First-principles data

1. Mg2SnPBr3 (P-3m1): r2SCAN+rVV10 density ρ 4.14 g/cm3, E$_{hull}$ (compound itself excluded from the hull) 30 meV per atom, cohesive energy (E$_{coh}$) 3.34 eV/atom, D(E$_{F}$) 0.15 per eV per atom
2. As$_{7}$TeO$_{20}$ (C2), start: HSE06: derived from G0W0 from HSE06 one-shot GW bandgap correction ΔE$_{g}$ on top of HSE06 0.96 eV
3. RhZrSbSe5 (C2/m): r2SCAN+rVV10 theoretical E$_{g}$ 0.00 eV
4. Ti$_{5}$FeSb$_{6}$ (10$\bar{1}$6) (P$\bar{3}$m1): r²SCAN WF 4.27 eV